Simulation summary

| Compound | Space group | System | Method | Remark | Result |
|---|---|---|---|---|---|
| monoclinic Ba3HfP6Zr2 | C2/m, #12 | - | HSE06 | - | volume 24.6 Å³/atom |
| monoclinic Nb2Pt5Rh5 | C2/m, #12 | - | PBEsol | - | lowest optical phonon at the zone centre (negative if imaginary) 100.0 cm⁻¹ |
| Pt7Sb | Fm-3m | - | LDA | - | density of states within about 0.4 eV of the Fermi level 1.012 states/eV per atom |
| rhombohedral ClHSZr | R3m, #160 | V_{Cl}⁰, 28-atom cell | mBJ | - | net spin moment of the cell 1 μB; largest spin moment on one atom 0.149 μB |
| tetragonal Mg5Zr4 | I4/mmm, #139 | - | PET-OMAD-S (machine-learned potential) | - | volume 22.2 Å³/atom |
| orthorhombic ordered Ge0.125Si0.875 | Pmn21, #31 | V_{Ge}⁰, 32-atom cell | HSE06 | - | computed gap between filled and empty levels 0.000 eV |
| cubic AuInMg | F-43m, #216 | Cd_{In}, 1 in 16 | OFR2 | doubtful: it includes the strain energy of another functional's geometry | substitution energy 0.30 eV |
| tetragonal ordered CoGa0.2Al0.8 | P4/mmm, #123 | (110) surface plane, 8.0 Å film | r2SCAN | - | mean distance to the nearest neighbour 2.409 Å; distance between the film's outermost nuclei 6.465 Å; shortest distance between two atoms 2.361 Å |